crystal	symmetry	system	method	remark	quasi-particle mass in units of the bare band mass
orthorhombic CuSnCd2O4	No. 44	-	PBEsol+DMFT	doubtful: the result may have an error that comes from the set-up or the analysis	1.135
rhombohedral Pd4BaO8	No. 166	at the lattice parameters of BaNi4O8	PBEsol+DMFT	-	1.938
IrNiCuAl2	P3m1	at 3 GPa	PBEsol+DMFT	-	1.081
orthorhombic Cr3WTa4N4	No. 38	-	PBEsol+DMFT	doubtful: differences from other cells or methods may come from unequal k-meshes, smearings or other settings	1.145